Q: What does r2SCAN, from the optical spectrum give for Hf2TaGe2 in P4/mbm?
A: The intraband plasma frequency is 3.62 eV.

Task: estimate the DFT (r2SCAN) result for FeCoSi2 in #4.
Answer: mean absorption cross section per unit volume of a small sphere in water at wavelengths from 400 to 700 nm 9.7 μm² per μm³

Task: estimate the r2SCAN, with independent particles result for PdAsSe in #198.
Answer: thin-film extinction coefficient (k) at λ = 248 nm 2.02 and optical constant n of the film at a wavelength of 248 nm 1.62

Q: What does r2SCAN+rVV10 give for Ag2CdSnSeS3 in #8?
A: The effective electron mass mn* in the direction of lowest mass is 0.11 m_e, the electron effective mass in the heaviest direction is 0.14 m_e, the CB to CB+1 separation ΔE at the CBM k-point is 2.26 eV, the smallest vertical gap to the next band up among states near the conduction band edge is 2.16 eV, the splitting between the spin-up and spin-down conduction band minima is 0.00 eV and the mh* along the lightest direction is 0.35 m_e.

Task: estimate the DFT (r2SCAN) result for NbTcBe4 in #216.
Answer: magnetization M 0.00 μ_B/atom

Task: estimate the DFT (r2SCAN) result for the Tb3Au3Ga8 (100) surface in #71.
Answer: E_surf 1.04 J/m2

Q: What does hybrid DFT (HSE06) give for LiMo2O4 in Imm2?
A: The heat of formation is -1.91 eV atom⁻¹.

Task: estimate the DFT (PBEsol) result for Bi24Nb2O41 in P222.
Answer: e33,max 0.36 C/m2, piezoelectric charge coefficient d33 along the direction of its maximum 8.2 pC/N, maximum piezoelectric voltage constant g33 25.6 mV m/N, maximum shear piezoelectric coefficient 28.2 pC/N, hydrostatic piezoelectric charge coefficient 0.0 pC/N and maximum electromechanical coupling coefficient k_t² 0.5 %

Q: What does hybrid DFT (HSE06) give for Ca3MnO4 in C2/m?
A: The Δn at 193 nm (HSE06 bands) is 0.049 and the index of refraction at λ = 193 nm (HSE06) is 2.42.

Q: What does DFT (r2SCAN) give for Ca3AgHf3F20 in #176?
A: The min. optical phonon freq. (Γ point) is -32 cm⁻¹.

Task: estimate the DFT (r2SCAN) result for Fe8Al2Ge in #12.
Answer: mean atomic volume 12.3 Å3/atom

Task: estimate the Boltzmann equation in r2SCAN result for ZnPtF6 in #148 (temperature: 300).
Answer: average lattice thermal conductivity at room temperature (r2SCAN) 6.87 W/mK, smallest principal value of the lattice thermal conductivity tensor at room temperature from the Boltzmann transport equation with r²SCAN 6.01 W/mK, κL,max/κL,min at room temperature (r2SCAN, BTE) 1.43, r2SCAN BTE mode-averaged phonon linewidth normalized by frequency at room temperature 2.70 % and off-diagonal fraction κOD/κL at room temperature (BTE, r2SCAN) 4.00 %

Task: estimate the r2SCAN+U result for CaFeF5 in #14.
Answer: maximum atomic magnetic moment μ_max 4.03 Bohr magnetons, net magnetization 0.00 T and energy of the lowest non-ferromagnetic order relative to the ferromagnetic state -36 meV per magnetic atom

Task: estimate the r2SCAN+DMFT at 600 K with a fixed double counting, paramagnetic, with an assumed rate for phonons result for FeCo4 in #87.
Answer: electrical resistivity at 600 K from dynamical mean-field theory 52 μΩ-cm and DMFT Seebeck coefficient at 600 K 1.1 μV K⁻¹

Task: estimate the DFT (r2SCAN) result for Cu2HgSiS4 in #31.
Answer: κL along the highest-κ direction at room temperature (r2SCAN, BTE) 1.70 W/mK, isotope-pure κph at room temperature, averaged over directions (BTE, r2SCAN) 1.48 W/mK, τ_4ph⁻¹/τ_tot⁻¹ for heat-carrying modes (r2SCAN-BTE, T = 300 K) 22.3 %, κ-weighted median phonon MFP (r2SCAN, BTE, 300 K) 90.7 nm, lattice contribution to the thermal conductivity along a at room temperature (Boltzmann transport, r2SCAN functional) 1.70 W/mK and lattice thermal conductivity along the b axis at room temperature (BTE, r2SCAN) 1.18 W/mK

Q: What does DFT (r2SCAN) give for cubic strontium stannate in #221?
A: The proportion of tin s states at the bottom of the conduction band is 63.5 %.